First-principles data

LAK on r²SCAN geometries gives an O atom (bonded to 2 In, 1 Ga and 1 Zn; 2.96 Å from the defect) at an O vacancy holding two H (charge +2; as one H on metal and a hydroxyl; the missing O was bonded to 3 In; nearest metals In at 2.0 Å, In at 2.1 Å, In at 2.3 Å, Zn at 3.1 Å and In at 3.2 Å) in amorphous InGaZnO4 (remark: such values missed their lab check; a learned potential made the glass; the sign means little, as η is near 1) a quadrupole coupling C_Q of ¹⁷O of -1.46 MHz.